W2TaSe4Te2 (P3m1), on the lattice of W2VSe4Te2 by HSE06 -> computed bandgap 0.00 eV
CoTi₂S₄ (No. 12), pressurized to 2 GPa by PBEsol+DMFT -> maximum dynamically screened moment of a d shell in the paramagnetic state 0.570 Bohr magnetons, maximum equal-time d-shell moment 1.538 Bohr magnetons, quasiparticle mass renormalization 1.664
CaSiF₆ (No. 148), ε_[0001] = +2%, uniaxial by mTASK -> onset energy of strong light absorption (abs. coeff. 10/μm) 11.90 eV, reflectance (589 nm) 1.216 %, real part of the complex refractive index at 589 nm 1.248, optical extinction coefficient at a wavelength of 589 nm 0.000, real part of the complex refractive index at 193 nm 1.271, optical extinction coefficient at a wavelength of 193 nm 0.000
Ca₂Ti₂SnO₈ (No. 12) by HSE06 -> computed Eg (direct) 4.891 eV, reciprocal of the direction-averaged inverse hole effective mass 2.394 m_0